First-principles data

- CHCHCC on Mo(321): optB88-vdW//rev-vdW-DF2 (remark: the same calculation in rev-vdW-DF2 missed its lab check) formation energy referenced to gas-phase CH4 and H2 3.07 eV
- CH3C(CH2)CH2 on Ru(0001): rev-vdW-DF2 (remark: this method missed its lab check) formation energy referenced to gas-phase CH4 and H2 1.96 eV
- Ir(CH3C(O)CC(CH3)O) on the Ir(111) surface: optB88-vdW//rev-vdW-DF2 (remark: the same calculation in rev-vdW-DF2 missed its lab check) formation energy relative to Ir(s), CH4(g), H2O(g) and H2(g) 5.67 eV
- C2 adsorbate on the Si termination of TiSi(210) (axis convention b < c < a): optB88-vdW//rev-vdW-DF2 (remark: the same calculation in rev-vdW-DF2 missed its lab check) formation energy referenced to gas-phase CH4 and H2 3.48 eV
- interstitial F in amorphous InGaZnO4 (cooling rate of 270 × 10¹² K/s), site where it relaxes to a fluoride ion in charge state -1, d(F–In) = 2.09, 2.35 Å, d(F–Zn) = 2.14 Å, EF = E_CBM, μ_F = ½E(F2): HSE06 (relaxed in HSE06) (remark: a learned potential made the glass; not checked against measurements; one site in one model) formation energy at charge -1 -2.95 eV
- CH3CC adsorbed on Co/Si-terminated CoSi(100): optB88-vdW//rev-vdW-DF2 (remark: the same calculation in rev-vdW-DF2 missed its lab check) formation energy referenced to gas-phase CH4 and H2 3.48 eV
- Ta(HCl)(NH)Cl adsorbed on N-terminated ε-TaN(10-11): RPBE//rev-vdW-DF2 (remark: the same calculation in rev-vdW-DF2 missed its lab check; some starts fell apart, so it may be short-lived) formation energy relative to Ta(s), HCl(g), NH3(g) and H2(g) -2.58 eV
- oxygen vacancy in amorphous indium–gallium oxide (In:Ga atomic ratio 1:2), mean over 6 sites with 3 Ga around the O site, Fermi level at the conduction band minimum, against ½O2: HSE06 (remark: a learned potential made the glass; not checked against measurements; some of its traps are shallow in r2SCAN, and may ionise in a larger cell) formation energy at charge 0 3.80 eV
- Cl_O in amorphous Ga-Zn oxide (Ga:Zn = 1:1), on O site, pre-defect bond distances to Ga/Zn/Zn = 1.79/1.90/1.95 Å, EC − EF = 0, w.r.t. ½Cl2 and ½O2: HSE06 (remark: a learned potential made the glass; not checked against measurements; one site in one model) formation energy at charge +1 2.35 eV
- Mo(N(CH3)2)3N adsorbed on Mo/N-terminated β-Mo2N(001): RPBE//rev-vdW-DF2 (remark: the same calculation in rev-vdW-DF2 missed its lab check) formation energy relative to Mo(s), CH4(g), NH3(g) and H2(g) 6.55 eV
- F_O in amorphous In-Zn oxide (In:Zn = 2:1), at an O site with original Zn–O bonds of 2.07 and 2.10 Å and In–O bonds of 2.17 and 2.32 Å, EF at the CBM, referenced to ½F2 and ½O2: r2SCAN (remark: a learned potential made the glass; not checked against measurements; one site in one model) formation energy at charge +1 -1.89 eV
- Al(acac)I adsorbed on Al/Sc-terminated Al3Sc(111), acac: acetylacetonate: r²SCAN+rVV10//rev-vdW-DF2 (remark: the same calculation in rev-vdW-DF2 missed its lab check; some starts fell apart, so it may be short-lived) formation energy referenced to solid Al and gas-phase CH4, H2O, HI and H2 1.47 eV
- CH3C(CH2)NC(CH3)NC(CH2)CH3 adsorbed on Ni-terminated δ-Ni2Si(100) (axes b < a < c): rev-vdW-DF2 (remark: this method missed its lab check) ΔEf (vs. CH4(g), NH3(g), H2(g)) 6.26 eV
- Co(cyclo[C(CHCH3)CHCHCHCH])(EtCp) adsorbed on Co(0001): r²SCAN+rVV10//rev-vdW-DF2 (remark: the same calculation in rev-vdW-DF2 missed its lab check; its magnetic state may differ from rev-vdW-DF2's) E_f [reference phases: Co(s), CH4(g), H2(g)] 14.04 eV
- CH2CH* on Al/Co-terminated CoAl(110): r²SCAN+rVV10//rev-vdW-DF2 (remark: the same calculation in rev-vdW-DF2 missed its lab check; the slab's lower magnetic state isn't used) formation energy referenced to gas-phase CH4 and H2 1.56 eV
- Ti(N(CH3)2)Cp adsorbed on Si-terminated C49-TiSi2(021) (axes a < c < b): optB88-vdW//rev-vdW-DF2 (remark: the same calculation in rev-vdW-DF2 missed its lab check; some starts fell apart, so it may be short-lived) formation energy relative to Ti(s), CH4(g), NH3(g) and H2(g) 4.27 eV